First-principles data

the transition state for diffusion of O into the Si-terminated hexagonal MoSi2(10-11) surface (the most weakly bound atom of an adsorbed layer of 9.8 O atoms/nm² (7 per cell), with the others left on the surface, between its most stable site up to 2.15 Å deep and that 2.15 to 4.3 Å deep) was studied in rev-vdW-DF2 (remark: the layer reconstructs the surface, and other reconstructions may be lower), where its shortest O–Si distance equals 1.69 angstrom.